Calculated properties

triclinic GaSi₃ [P-1, triclinic] was studied in r²SCAN, where its net moment equals 0.0 μB per atom.
tetragonal HfNb₂O₇ [I4mm, tetragonal] was studied in r2SCAN+rVV10, where its volume equals 13 Å³ per atom.
Within r²SCAN, cubic HfVOsAl [F-43m, cubic] is found to have an energy of formation of -0.5 eV per atom.
Within r²SCAN, hexagonal ZnCr₂TiN₂ [P6₃/mmc, hexagonal] is found to have a net moment of 0.0 μB per atom.
orthorhombic NaNiRuO₄ [Pmc2₁, orthorhombic] was studied in r2SCAN+U, where its energy of formation equals -1.4 eV per atom.
orthorhombic SrCo₂NbN₃ [Cmcm, orthorhombic] was studied in r²SCAN (remark: the magnetic order is undecided), where its largest atomic moment equals 2.08 μB, its magnetisation equals 0.46 T, its size of the spin polarisation at Fermi level equals 35 % and its lead of parallel spins over the best other order equals 0.0 meV per magnetic atom.
monoclinic Al₂BN₃ [C2, monoclinic] was studied in r²SCAN, where its volume equals 9 Å³ per atom.
monoclinic La₂FeRhO₆ [P2₁/c, monoclinic] was studied in r2SCAN+U, where its bulk modulus equals 182 GPa.
ZnGaMoO4 [P4322] was studied in r²SCAN, where its largest atomic moment equals 1.13 μB, its magnetisation equals 0.00 T and its lead of parallel spins over the best other order equals -249.2 meV per magnetic atom.
monoclinic Ta₂S₅ [C2/m, monoclinic] was studied in r2SCAN+rVV10, where its density equals 5.76 g/cm³, its energy above competing phases equals 20 meV/atom and its cohesive energy equals 5.59 eV/atom.
orthorhombic VPdCuP₂ [Pnma, orthorhombic] was studied in r2SCAN+rVV10, where its volume equals 14 Å³ per atom.
Within r²SCAN, hexagonal SrLaIn₄ [P-6m2, hexagonal] is found to have a density of 6.34 g/cm³, an energy above competing phases of 35 meV/atom, a cohesive energy of 3.16 eV/atom and a states at Fermi level of 0.51 per eV per atom.
Within r²SCAN, cubic Y₂Ti₂Si₃ [I2₁3, cubic] is found to have a density of 4.46 g/cm³, an energy above competing phases of 309 meV/atom, a cohesive energy of 5.05 eV/atom and a states at Fermi level of 0.59 per eV per atom.
Within r2SCAN+rVV10, triclinic molybdenum triselenide [P1, triclinic] is found to have a calculated least direct gap of 1.06 eV.
Cr2WO5 [C2/c] was studied in r2SCAN+U, where its shear modulus equals 95 GPa and its Young's modulus equals 246 GPa.
Within r2SCAN+rVV10, MnV4Te4 [Cm] is found to have a density of 6.43 g/cm³, an energy above competing phases of 66 meV/atom and a cohesive energy of 4.21 eV/atom.
Within r²SCAN, orthorhombic Sc₂BeSi₃ [Fmmm, orthorhombic] is found to have a volume of 16 Å³ per atom.
Within r²SCAN, cubic Mn₂CoZn [Pm-3m, cubic] is found to have a largest atomic moment of 3.51 μB, a magnetisation of 1.93 T, a size of the spin polarisation at Fermi level of 11 % and a lead of parallel spins over the best other order of 124 meV per magnetic atom.
rhombohedral CuSc₃O₆ [R3, rhombohedral] was studied in r²SCAN, where its density equals 4.39 g/cm³, its energy above competing phases equals 98 meV/atom and its cohesive energy equals 6.25 eV/atom.
CdCoMn2Ti2O8 [Imm2] was studied in r2SCAN+U, where its largest atomic moment equals 4.14 μB, its magnetisation equals 0.00 T and its lead of parallel spins over the best other order equals -35 meV per magnetic atom.
Within r²SCAN, tetragonal FeAl₂Ge [I4mm, tetragonal] is found to have a density of 4.54 g/cm³, an energy above competing phases of 205 meV/atom, a cohesive energy of 3.92 eV/atom and a states at Fermi level of 0.33 per eV per atom.
Within r2SCAN+U, rhombohedral Mg₁₁Mn₇Fe₂GaRhGe₈O₄₀ [R3m, rhombohedral] is found to have a shear modulus of 88 GPa and a Young's modulus of 226 GPa.
Within GGA-PBEsol, hexagonal Ti₃Mn₃GaSi₂ [P-62m, hexagonal] is found to have a bulk modulus of 192 GPa.
Within r²SCAN, tetragonal Rb₂BaI₄ [I-42d, tetragonal] is found to have a net moment of 0.0 μB per atom.
orthorhombic Cr₅B₂ [Cmmm, orthorhombic] was studied in r²SCAN, where its energy of formation equals -0.2 eV per atom.
Within r²SCAN, cubic Ca₃HfAu₄InBi₃ [P-43m, cubic] is found to have a net moment of 0.0 μB per atom.
Within r²SCAN, ErFeZn2 [P-3m1] (remark: 4f moments left out; the magnetic order is undecided) is found to have a largest atomic moment of 2.85 μB, a magnetisation of 0.44 T, a size of the spin polarisation at Fermi level of 20 % and a lead of parallel spins over the best other order of 3 meV per magnetic atom.
Within r²SCAN, tetragonal CrGe₃ [P4₂/mnm, tetragonal] is found to have a volume of 17 Å³ per atom.
Within r2SCAN+rVV10, monoclinic Co₂RuSb₄ [C2/m, monoclinic] is found to have an energy of formation of 0.0 eV per atom.
cubic BaLa₃O₃ [Pm-3m, cubic] was studied in r²SCAN (remark: the magnetic order is undecided), where its net moment equals 0.1 μB per atom.
tetragonal CrTeI [P4₁2₁2, tetragonal] was studied in r2SCAN+rVV10, where its energy of formation equals -0.5 eV per atom.
Within r2SCAN+rVV10, triclinic BaWC₂ [P1, triclinic] is found to have a density of 7.51 g/cm³, an energy above competing phases of 86 meV/atom, a cohesive energy of 6.59 eV/atom and a states at Fermi level of 0.16 per eV per atom.